HSEsol gives CuAlTe2 (copper aluminum ditelluride) (space group I-42d, #122) (remark: without LO-TO splitting) a maximum zone-center phonon frequency (no LO-TO splitting) of 330 1/cm.
r2SCAN predicts that InMg4Ni (space group P4/mmm, #123) has a compression modulus of 53 GPa.